1. VRbOBr2Cl2 (C2): SOGGA computed E_gap 0.84 eV
2. yttrium diboride (YB2) (Cmcm): DFT-HSE06 computed E_gap 0.00 eV [experiment: YB2 (phase not stated): band gap 0 eV (metallic, no gap)]
3. Ge5C3 (R3m): MS0 computed E_gap 0.00 eV
4. ScGa2AlN4 (Amm2): DFT (LDA) computed E_gap 2.44 eV
5. CaTiSb2 (R3m): HSE12 computed E_gap 0.00 eV
6. BaAuAgGe2 (F222): DFT-HSE06 computed E_gap 0.00 eV
7. TiTa2C3 (I4/mmm): DFT-HSE06 computed E_gap 0.00 eV
8. GaIn6YN8 (P3m1): MGGAC computed E_gap 0.66 eV
9. TaNO (I41md), +0.75% biaxial strain in the (001) plane: TASK computed E_gap 2.37 eV [experiment: unstrained TaNO (P21/c): band gap 2.5 eV (approximate value)]
10. Mg2Sc2Ni (Fmmm): HISS computed E_gap 0.00 eV
11. ZrRhSb (F-43m): DFT-HSE06 computed E_gap 1.56 eV
12. Cd2SnSiN4 (I-4), on the lattice of Zn2SnSiN4: DFT-HSE06 computed E_gap 2.25 eV
13. MoWHg2N4 (P-6m2): r2SCAN-L computed E_gap 0.00 eV
14. Mo2NbSi6 (C222): sX-LDA computed E_gap 0.00 eV
15. LaCuZn2Al (Imm2): r2SCAN+D3(BJ) computed E_gap 0.00 eV
16. Al2Ga2P3As (P3m1): MN15-L computed E_gap 1.61 eV